Calculations on a two-dimensional structure of In₂GaSe₄ (space group P3m1) (1-layer slab) with PBE+D3(BJ) yield an energy of cleavage of 0.32 J/m².
Calculations on a two-dimensional structure of MoReS₄ (space group C2/m) (1-layer slab) with DFT (LDA) yield an energy of cleavage of 0.41 J/m².
With PBE+D3(BJ), we obtain for a two-dimensional structure of PbO-type FeTe (1-layer slab) an energy of cleavage of 0.59 J/m².
Calculations on a two-dimensional structure of ordered GeSb₂Se₀.₅Te₃.₅ (space group Cm) (1-layer slab) with rev-vdW-DF2 yield an energy of cleavage of 0.40 J/m².
Calculations on a two-dimensional structure of HfSSe (space group P3̄m1) (2 layers thick) with SevenNet-l3i5+D3(BJ) (machine-learned potential) yield an energy of cleavage of 0.43 J/m².
With DFT (LDA), we obtain for a two-dimensional structure of orthorhombic PbO (2 layers thick) an energy of cleavage of 0.27 J/m².
With PBE+D3(BJ), we obtain for a sheet of Hf2ZrS6 (space group R-3) (2 layers) an energy of cleavage of 0.41 J/m².
With PET-MAD-S 1.6+D3(BJ) (machine-learned potential), we obtain for a sheet of MoPBr (space group P63mc) (4 layers) an energy of cleavage of 0.59 J/m².
With DFT (LDA), we obtain for a two-dimensional structure of BN (space group Fmm2) (2 layers thick) (remark: doubtful: it includes the strain energy of another functional's geometry) an energy of cleavage of 0.15 J/m².
With PBE+D3(BJ), we obtain for a two-dimensional structure of ordered PtS₀.₄Se₁.₆ (space group C2/m) (2 layers thick) an energy of cleavage of 0.67 J/m².
With rVV10, we obtain for a two-dimensional structure of SnO (space group Pmn2₁) (2 layers thick) an energy of cleavage of 0.42 J/m².
With optB88-vdW, we obtain for a two-dimensional structure of HfPtS₄ (space group P2/m) (3 layers thick) (remark: doubtful: the cells may differ in a second way, such as a distortion that only some of them made, so their differences needn't come from the stated change) an energy of cleavage of 0.33 J/m².
Calculations on a two-dimensional structure of CrPS₄ (space group C2/m) (2 layers thick) with rev-vdW-DF2 yield an energy of cleavage of 0.31 J/m².
Calculations on a two-dimensional structure of rhombohedral SbI₃ (1-layer slab) with PBE+D3(BJ) yield an energy of cleavage of 0.21 J/m².
With PBE+D3(BJ), we obtain for a two-dimensional structure of rhombohedral WS₂ (4 layers thick) an energy of cleavage of 0.59 J/m².
With SevenNet-0+D3(BJ) (machine-learned potential), we obtain for a two-dimensional structure of TiSn₂S₃Se₃ (space group R3) (2 layers thick) an energy of cleavage of 0.39 J/m².
With PBE+D3(BJ), we obtain for a two-dimensional structure of Sb₂SeTe₂ (space group R3m) (2 layers thick) an energy of cleavage of 0.51 J/m².
With PBE+D3(BJ), we obtain for a sheet of SnGeSe4 (space group C2/m) (2 layers) an energy of cleavage of 0.37 J/m².
Calculations on a two-dimensional structure of WSSe (space group P3̄m1) (3 layers thick) with PBE+D3(BJ) yield an energy of cleavage of 0.59 J/m².
With PET-MAD-S 1.6+D3(BJ) (machine-learned potential), we obtain for a two-dimensional structure of ordered InTe₀.₅Se₀.₂₅S₀.₂₅ (space group Cm) (2 layers thick) an energy of cleavage of 0.31 J/m².
Calculations on a two-dimensional structure of In₆Se₅S (space group Cm) (1-layer slab) with PBE+D3(BJ) yield an energy of cleavage of 0.31 J/m².
Calculations on a two-dimensional structure of ordered In₀.₅Ga₀.₅S (space group R3m) (3 layers thick) with SevenNet-l3i5+D3(BJ) (machine-learned potential) yield an energy of cleavage of 0.27 J/m².
With PET-OMat-S+D3(BJ) (machine-learned potential), we obtain for a two-dimensional structure of Bi₃SbSeTe₅ (space group Pm) (2 layers thick) an energy of cleavage of 0.40 J/m².
With MACE-MPA-0+D3(BJ) (machine-learned potential), we obtain for a sheet of Sn3SSe5 (space group Cm) (4 layers) an energy of cleavage of 0.39 J/m².
With PBE+D3(BJ), we obtain for a sheet of CuHFCl (space group R3m) (4 layers) an energy of cleavage of 0.91 J/m².
Calculations on a sheet of InVSe4 (space group P2/m) (1 layer) with PBE+D3(BJ) yield an energy of cleavage of 0.55 J/m².
With PET-OMAD-S+D3(BJ) (machine-learned potential), we obtain for a two-dimensional structure of WMo₂S₃Se₃ (space group Cm) (2 layers thick) an energy of cleavage of 0.89 J/m².
With PBE+D3(BJ), we obtain for a sheet of WTe2 (space group Pmn21) (2 layers) an energy of cleavage of 0.59 J/m².
With r²SCAN+D3(BJ), we obtain for a two-dimensional structure of α-AgF₂ (space group Pbca) (1-layer slab) an energy of cleavage of 0.69 J/m².
Calculations on a sheet of GeScSbSe4 (space group R3m) (1 layer) with vdW-DF-cx yield an energy of cleavage of 0.35 J/m².
With PBE+D3(BJ), we obtain for a two-dimensional structure of ZrSSe (space group P6₃mc) (1-layer slab) an energy of cleavage of 0.41 J/m².
With DFT (LDA), we obtain for a two-dimensional structure of InBr₃ (space group C2/m) (1-layer slab) (remark: doubtful: it includes the strain energy of another functional's geometry) an energy of cleavage of 0.20 J/m².